H-terminated Si(100)-(2×1) (one H per dimer atom), band of the rock of CH2 bonded to C and Si (mixed with the symmetric Si-O stretch of O bonded to C and Si; 2 modes per cell) at the reacting site after the step Si-H* + Si(nPr)(OMe)3 → Si-Si(nPr)(OMe)2* + MeOH, 1.2 nm² supercell
functional: DFT-PBEsol
remark: not checked against measurements; the product may have lower forms; rough, from few k-points
sum of the two in-plane components of the infrared intensity per cell: 79 km/mol

α-cristobalite SiO2(101) with 4.9 single silanols per nm², band of the bend of OH bonded to Si (the lower in wavenumber of 2 such; 3 modes per cell) at the reacting site after the step O-H* + SiPh(OMe)3 → O-SiPh(OMe)2* + MeOH, 1.6 nm² cell
functional: DFT-PBEsol
remark: not checked against measurements; the product may have lower forms
IR band intensity per simulation cell (electric field along the surface normal): 67 km/mol